Calculated properties

ScGaN2 (space group Cm) was studied in HISS, where its theoretical band-gap energy equals 3.74 eV.
Within HSE06, Ga4P2AsSb (space group I-42m, tetragonal) is found to have a theoretical band-gap energy of 1.36 eV.
YAuNiGe2 (space group I-4m2, tetragonal) (on the lattice of YCuNiGe2) was studied in HSE03, where its theoretical band-gap energy equals 0.00 eV.
Experimentally, unstrained AlAs (F-43m) has a band gap of 2.15 eV (300 K). Within DSH, zinc-blende AlAs (space group F-43m) (-2% biaxial strain in the (111) plane) is found to have a theoretical band-gap energy of 2.15 eV.
SO3 (space group P6_322, hexagonal) was studied in HSE06, where its theoretical band-gap energy equals 0.90 eV.
CaZnGe (space group F-43m, cubic) was studied in HSE06, where its theoretical band-gap energy equals 0.00 eV.
Within HISS+SOC, stannite Cu2HgSiTe4 (space group I-42m, tetragonal) is found to have a theoretical band-gap energy of 0.99 eV.
As5P3 (space group P1, triclinic) was studied in HSE06+D3(BJ), where its theoretical band-gap energy equals 0.32 eV.
Within DD-r2SCANH, CdMgZnSSe2 (space group Cc, monoclinic) (+1.5% uniaxial strain along [010]) is found to have a theoretical band-gap energy of 3.24 eV.
As measured, unstrained BiNbO4 (phase not stated) has a band gap of 3.5 eV. Within HSE06, BiNbO4 (space group C2/c, monoclinic) (+1% biaxial strain in the (001) plane) is found to have a theoretical band-gap energy of 3.84 eV.
Within LDA, GeSi5C6 (space group P-4m2, tetragonal) is found to have a theoretical band-gap energy of 1.32 eV.
BaSr3Zn2As2Sb2 (space group Pm) was studied in HSE06, where its theoretical band-gap energy equals 0.95 eV.
GaB2As2Sb (space group Imm2, orthorhombic) was studied in HSE06, where its theoretical band-gap energy equals 0.00 eV.
Ta3Ru4Cu (space group Pmmm) (+3% uniaxial strain along [001]) was studied in HSE06, where its theoretical band-gap energy equals 0.00 eV.
Within PBEsol, YPd4CuGa2 (space group P4/mmm) is found to have a theoretical band-gap energy of 0.00 eV.
As measured, unstrained TiN (rock-salt (B1), Fm-3m) has a band gap of 0 eV (a metal, no gap). Within r²SCAN, rock-salt TiN (space group Fm-3m, cubic) (-2.4% biaxial strain in the (111) plane) is found to have a theoretical band-gap energy of 0.00 eV.
AlB3N4 (space group P-43m, cubic) (at 4 GPa) was studied in GFN1-xTB (tight binding), where its theoretical band-gap energy equals 5.40 eV.
Cu3Ni3Sn2 (space group Fmmm, orthorhombic) was studied in MS2, where its theoretical band-gap energy equals 0.00 eV.
Hg4Se3S (space group Amm2) (at 1 GPa) was studied in SCAN, where its theoretical band-gap energy equals 0.00 eV.
Within r2SCAN+D3(BJ)-ATM+SOC, BaYCuSe3 (space group Cmcm, orthorhombic) (-2% biaxial strain in the (001) plane) is found to have a theoretical band-gap energy of 1.11 eV.
GaAlAsSb (space group P3m1) was studied in HSE06, where its theoretical band-gap energy equals 0.90 eV.
Within N12, chalcopyrite MgGeAs2 is found to have a theoretical band-gap energy of 0.77 eV.
Within HSE06, MgSc2Zr (space group P4mm, tetragonal) is found to have a theoretical band-gap energy of 0.00 eV.
Within r2SCAN0, ScInCdSe3 (space group Cmcm, orthorhombic) (on the lattice of ScInZnSe3) is found to have a theoretical band-gap energy of 2.50 eV.